crystal; space group; system; method; remark; magnetic moment [Bohr magnetons per atom]; expt.
trigonal Fe2Co3Ga; P-3m1; +2% (0001) biaxial strain; r2SCAN; -; 1.67; -
cubic Au2CoSn; Fm-3m; -; optB88-vdW; "not the ground state; doubtful"; 0.36; -
orthorhombic Fe5Co6Pb; Immm; constrained to the Fe5Co6Ga lattice; HSE06; -; 2.17; -
hexagonal VMnGaC; P-6m2; -; TASK; -; 0.74; -
CrCo4Ga3; P4/mmm; at 8 GPa; TASK; -; 0.52; CoCr0.25Ga0.75 (alloy) at ambient pressure: saturation moment per atom 0.35 μB (0 K, quenched, bulk magnetic measurements)
orthorhombic Fe2CoB2; Immm; -; N12; -; 0.72; -
rhombohedral ScFeO3; R-3c; -; PBEsol; -; 0.20; -
DyCuNiGe2; I-4m2; -4.5% uniaxial strain along [100]; PBEsol+U+SOC; -; 0.99; -